First-principles data

At the r2SCAN+D3(BJ) level, Hf2TiTe6 (hafnium titanium telluride) (space group C2/m) shows a mass density of 7.314 g/cm³, a mean NN distance of 2.823 angstrom, an a-axis lattice constant of 15.04 angstrom, a b-axis lattice constant of 3.902 angstrom, a length of lattice vector c of 9.521 angstrom and a β (conventional cell) of 108.0 degrees.

According to HSE, Ga2Al2NP3 (space group P3m1) (uniaxially strained by +1.5% along [0001]) has a mean atomic volume of 17.9 Å3/atom.

At the GGA-PBEsol level, tetragonal CaTiO3 (space group I4/mcm) (-1.5% uniaxial strain along [110]) (remark: doubtful) shows an effective mass of electrons of 0.76 m_e.

At the r²SCAN level, BaMoAsO6 (space group P-31m) shows a mass density of 5.159 g/cm³, a mean NN distance of 1.996 angstrom, an a-axis lattice constant of 5.063 angstrom and a length of lattice vector c of 11.72 angstrom.